Crystal, System, Functional, Remark, Result
Mo(110) (clean surface), "C atom (in C5H15N2Si; bonded to 3 H and N; C-N 1.45 Å; one of 2 alike) of reacted SiMe2(NMe2)2 (split into C5H15N2Si (on Mo) and CH3 (on Mo)), surface concentration Γ = 0.89 nm⁻²", r²SCAN+rVV10, other products may be lower, shortest bond length C-H 1.09 Å; longest bond length C-H 1.10 Å; height above the adsorbate-free surface's top heavy atom 3.6 Å
CaTiO3 perovskite with 2 La on Ca sites and 1 calcium vacancy per 8 f.u., "lowest arrangement found, stress-free, space group Pmm2, pseudocubic axes a ≤ b ≤ c, single domain at 0 K and fixed strain", DFT-LDA, "the same calculation in r2SCAN+rVV10 missed its lab check; the perovskite cell's tilts and polarity may come from its cation order; the cell is polar, so this may be a frozen ferroelectric's response; r2SCAN+rVV10 overestimates undoped CaTiO3's permittivity", permittivity between fields of ±1 MV/cm (along a) 117; polarization induced by 1 MV/cm (along a) 10.26 μC/cm²; energy density stored at 1 MV/cm (along a) 4.73 J/cm³